Simulation summary

| compound | space group | system | functional | remark | result | expt. |
|---|---|---|---|---|---|---|
| monoclinic Cl₃Cs₂I₃Ni₂ | Cm, monoclinic | -1% uniaxial strain along [001] | CHGNet 0.3.0+D3(BJ) (machine-learned potential) | doubtful | strain energy 0.251 meV atom⁻¹; uniaxial tensile stress (negative in compression) -0.261 GPa | - |
| hexagonal FeNdNi₄ | P6̄m2, hexagonal | at 8 GPa | PBEsol | doubtful | average DOS within approximately ±0.2 eV of the Fermi level 2.336 states/eV per atom; near-EF spin polarization 34.89 % | - |
| half-Heusler TiPtGe | F-43m | +0.8% biaxial strain in the (001) plane | PBEsol | - | wavenumber of the lowest-lying optical phonon at the Brillouin zone centre (negative if imaginary) 194.8 1/cm | - |
| cubic BiO₃Ti | Pm3̄m, cubic | at 4 GPa | LDA | - | average volume per atom 11.6 Å3/atom | - |
| orthorhombic GaO₄P | Pnma, orthorhombic | - | PBEsol | doubtful: two programs disagree under PBEsol | hole effective mass (harmonic mean over directions) 1.865 m_0 | - |
| monoclinic AgTaW₃ | Cm, monoclinic | at 2.5 GPa | PBEsol | - | average DOS within approximately ±0.2 eV of the Fermi level 0.626 states/eV per atom | - |
| beta-N₄Si₃ | P6₃/m, hexagonal | +3% uniaxial strain along [0001] | GFN1-xTB (tight binding) | - | calculated VBM–CBM gap 5.15 eV | unstrained N4Si3 (amorphous): band gap = 5.0 eV (298 K) |
| tetragonal GeSe₂Sn | P4/mmm, tetragonal | - | MACE-MPA-0 (machine-learned potential) | - | E_form -0.30 eV atom⁻¹ | - |
| SrGaNO2 | P4/mmm | on the lattice of SrFeNO2 | PBE | - | average DOS within approximately ±0.2 eV of the Fermi level 0.898 states/eV per atom | - |
| monoclinic AuSbSe₂ | C2/m, monoclinic | - | PBE | - | mean distance between the selenium site and the 6 closest atoms 2.884 Å | - |
| klockmannite CuSe | P63/mmc | +2% uniaxial strain along [0001] | r²SCAN | - | calculated VBM–CBM gap 0.00 eV | - |
| trigonal Hg₂STe | P3m1, trigonal | +1% biaxial strain in the (0001) plane | PBEsol | - | strain component in the direction normal to (0001) -0.813 % | - |
| hexagonal AlCu₂O₄Sc | P6̄m2, hexagonal | +1.5% biaxial strain in the (11-20) plane | MACE-MPA-0 (machine-learned potential) | - | average volume per atom 11.9 Å3/atom | - |
| half-Heusler BiNiY | - | +3% biaxial strain in the (001) plane, other dimensions held | HSE06 | - | calculated VBM–CBM gap 0.18 eV | - |
| LaBiSc2O6 | P-3m1 | - | PBEsol | - | average volume per atom 14.6 Å3/atom | - |
| Mn2ZnTe3 | P-3m1 | - | MACE-MPA-0 (machine-learned potential) | without LO-TO splitting | highest-frequency Γ mode without LO–TO splitting 159 1/cm | - |
| TiNbN2 | P4/mmm | - | PBE | - | average DOS within approximately ±0.2 eV of the Fermi level 0.453 states/eV per atom | - |
| α-cristobalite O₂Si | P4₁2₁2, tetragonal | - | GW (G0W0@PBE) | - | calculated VBM–CBM gap 8.71 eV | O2Si (phase not stated): band gap = 9.0 eV (300 K) |
| hexagonal O₆PbSrTi₂ | P6̄m2, hexagonal | - | r²SCAN | - | mass per unit volume 5.973 g/cm³; average nearest-neighbor distance 2.125 Å; lattice parameter a 5.560 Å; length of lattice vector c 5.053 Å; mean distance between the titanium site and the 6 closest atoms 1.962 Å | - |
| HfTiC2 | R-3m | - | PBEsol | - | average DOS within approximately ±0.2 eV of the Fermi level 0.150 states/eV per atom | - |
| TiO2 | Pca21 | on the lattice of ZrO2 | PBE | without LO-TO splitting | highest-frequency Γ mode without LO–TO splitting 727 1/cm | unstrained TiO2 (rutile, P42/mnm): highest zone-centre phonon = 826 cm⁻¹ (single crystal, B2g mode) |
| triclinic Hf₂N₈Si₃Zr | P1, triclinic | +1% biaxial strain in the (010) plane | optB88-vdW | doubtful | electron band mass 1.05 m_0 | - |
| monoclinic CNTh | C2/m, monoclinic | - | r²SCAN | - | static εr 19.5 | - |
| rhombohedral Al₂NbRu₄Ti | R3̄m, rhombohedral | +0.5% biaxial strain in the (0001) plane | r²SCAN | - | strain component in the direction normal to (0001) -0.429 % | - |
| trigonal Cd₃S₂Se₃TeZn₃ | P31m, trigonal | - | PET-OMat-S (machine-learned potential) | - | bulk elastic modulus 50 GPa | - |
| auricupride (AuCu₃) | - | - | EAM (force field) | without LO-TO splitting | highest-frequency Γ mode without LO–TO splitting 223 1/cm | - |
| monoclinic GeO₆Si₂ | C2, monoclinic | +3.6% biaxial strain in the (010) plane, other dimensions held | PET-OMAD-S (machine-learned potential) | - | strain energy 10.26 meV atom⁻¹; mean in-plane stress σ∥ (positive = tensile) 3.294 GPa | - |
| trigonal Co₂GeNi₂Si | P3m1, trigonal | - | PBEsol | - | average DOS within approximately ±0.2 eV of the Fermi level 0.794 states/eV per atom; highest spin magnetic moment among all atomic sites 0.001 μ_B | - |
| YScTa2O8 | P2 | +2% uniaxial strain along [010] | rVV10 | - | calculated minimum direct energy gap 4.208 eV | - |
| zincblende CTa | - | - | PET-MAD-S 1.6 (machine-learned potential) | - | polycrystalline shear modulus in the Voigt-Reuss-Hill approximation 79.65 GPa; Young's modulus (Voigt–Reuss–Hill average) 213.8 GPa; elastic modulus C11 318.8 GPa; elastic modulus C12 178.2 GPa; elastic modulus C44 86.55 GPa | CTa (Fm-3m): shear modulus = 221 GPa, Young's modulus = 560 GPa |
| HfSn3O8 | Pmmm | +4.5% biaxial strain in the (010) plane | PBE | - | average volume per atom 13.8 Å3/atom | - |
| SnTe₄Zr | - | nanosheet | PBEsol | - | average DOS within approximately ±0.2 eV of the Fermi level 0.331 states/eV per atom | - |